Computed values

| compound | symmetry | functional | calculated largest energy gap near the Fermi level [eV] | calculated energy gap between occupied and unoccupied states [eV] |
|---|---|---|---|---|
| Cd4S3Se | Pmm2 | HSE06@PBE | 1.697 | 1.697 |